Computed values

bare m-HfO2(001) surface, ordered monolayer of the phosphonic acid C18H39O3P (R-PO(OH)2 → RPO3H* + H*, R = octadecyl, H* on a surface anion), 2.53 molecules per nm², 2 per cell / r2SCAN+rVV10 on rev-vdW-DF2 geometries (remark: not checked against measurements; protons moved, so the layer isn't quite the equation's product; includes a rearrangement of the surface) / reaction energy per molecule (from the uncoated surface and the gas, negative if favourable): -5.56 eV
Cu_4 on clean tetragonal W2N(001) (β-Mo2N structure), lowest form found, unreacted with the surface / GGA-PBEsol (remark: the same calculation in r2SCAN+rVV10 missed its lab check; the surface is metastable, as it has a lower form) / binding energy per atom against isolated adatoms (positive if bound): 0.00 eV / energy to detach one atom as an isolated adatom: 0.21 eV / energy per atom relative to the bulk metal: 0.16 eV / binding energy per atom against free atoms (positive if bound): 3.91 eV / energy to split into adsorbed clusters of 2 and 2 atoms: 1.33 eV
Co(0001) with 1 ML of H in fcc hollow sites, reaction SiMe3(NMe2) → SiMe3* + NMe2* (with further changes of bonds; SiMe3(NMe2) = (dimethylamino)trimethylsilane), 0.84 nm² cell, gas at 10 Pa / transition-state theory on rev-vdW-DF2//r2SCAN+rVV10 (remark: this method missed its lab check on sticking probabilities; another reaction may be faster; with estimated vibrations) / log10 of the rate constant of the reaction from the adsorbed state in s⁻¹ (250 °C): -12.3
Pca2_1 Hf0.5Zr0.5O2 (101) slab in vacuum (8 cation layers), polar axis c, Hf and Zr in alternate planes, with 5 H2O taken up on each face per 37 Å² cell / r2SCAN+rVV10 (remark: not checked against measurements) / mean bond length in cation layer 1 (counted from the polarization's positive face): 2.123 Å / mean bond length in cation layer 2 (counted from the polarization's positive face): 2.124 Å / mean bond length in cation layer 3 (counted from the polarization's positive face): 2.132 Å / mean bond length in cation layer 4 (counted from the polarization's positive face): 2.124 Å / mean bond length in cation layer 5 (counted from the polarization's positive face): 2.129 Å / mean bond length in cation layer 6 (counted from the polarization's positive face): 2.127 Å
polar dissociation of an isolated Al(GeH3)Cl2 molecule to AlCl2⁻ and GeH3⁺ by electron impact / B2GP-PLYP-D3(BJ)//ωB97X-D3(BJ) (remark: not checked against measurements) / thermochemical threshold energy at 0 K: 8.62 eV
InGaZnO4 (amorphous), O atom (of those within 4 Å) whose 1s level changes most at an O vacancy (charge +2) / r2SCAN with half a core hole (remark: such values missed their lab check; a learned potential made the glass; some sites include a lasting rearrangement of the glass) / scatter (1σ) of the shift of the centroid of the O K-edge absorption (over 64 sites): 0.31 eV / shift of the centroid of the O K-edge absorption (relative to the same atom without the defect, mean over the 3 sites where it's bonded to 2 Ga and 2 Zn): -0.14 eV / shift of the centroid of the O K-edge absorption (relative to the same atom without the defect, mean over the 4 sites where it's bonded to 2 In and 1 Ga): -0.32 eV / shift of the centroid of the O K-edge absorption (relative to the same atom without the defect, mean over the 9 sites where it's bonded to 2 In, 1 Ga and 1 Zn): -0.08 eV / shift of the centroid of the O K-edge absorption (relative to the same atom without the defect, mean over the 6 sites where it's bonded to 3 In and 1 Ga): -0.42 eV / shift of the centroid of the O K-edge absorption (relative to the same atom without the defect, mean over the 4 sites where it's bonded to 3 In and 1 Zn): -0.16 eV
Ta((CH3)3CN)N adsorbed on N-terminated ε-TaN(10-11) / rev-vdW-DF2 (remark: this method missed its lab check) / formation energy (against Ta(s), CH4(g), NH3(g) and H2(g)): 0.27 eV
gaseous GeCl2(NH2)⁻, singlet, anion of: amidodichlorogermanium / ωB97X-D3(BJ) / zero-point energy: 0.748 eV / lowest harmonic wavenumber: 107 cm-1 / highest harmonic wavenumber: 3604 cm-1
the second intermediate in the aqueous cleavage of the B-O bond of B(OH)2-OSi(OH)3 (a cluster model of borosilicate glass) by water, 3 further explicit waters, in pure water, associative path; at this point: adduct / B3LYP-D4/C-PCM / B-O distance (bond to the leaving group): 1.468 Å
gaseous SbCl4, name: antimony tetrachloride / binary-encounter-Bethe (BEB) theory on Hartree-Fock orbitals with an ωB97M-V threshold (remark: not checked against measurements) / peak total electron-impact ionization cross section: 15.5 Å² / electron energy at the peak of the ionization cross section: 70 eV
CH2C(O)CHCCH on a ScSi(010) surface terminated by both Sc and Si atoms (indexed with c < a < b) / rev-vdW-DF2 (remark: this method missed its lab check) / formation energy (against CH4(g), H2O(g) and H2(g)): 4.40 eV
the gas-phase dissociation AsHF → AsH + F / B2GP-PLYP-D3(BJ)//ωB97X-D3(BJ) (remark: not checked against measurements) / bond dissociation energy at 0 K: 4.19 eV